Task: estimate the HSE result for Cl6KPuZn [P-31c].
Answer: theoretical electronic band gap 3.6 eV

Q: What does r²SCAN give for Ni7PtSi8 [P-1]?
A: The theoretical electronic band gap is 0.0 eV.

Task: estimate the r²SCAN+rVV10 result for C16H22La2O14P4 [P-1].
Answer: theoretical electronic band gap 4.1 eV

Q: What does HSE give for Bi2O5S [P1]?
A: The theoretical electronic band gap is 3.2 eV.

Task: estimate the HSE result for Ba2GdO6U [C2/m].
Answer: theoretical electronic band gap 3.9 eV

Task: estimate the HSE result for HNp3S6 [Cmc21].
Answer: theoretical electronic band gap 0.3 eV

Q: What does HSE give for ordered SnSe0.5S0.5 [Pmc21]?
A: The theoretical electronic band gap is 0.9 eV.

Q: What does HSE give for AlMnS7Y3 [P63]?
A: The theoretical electronic band gap is 2.8 eV.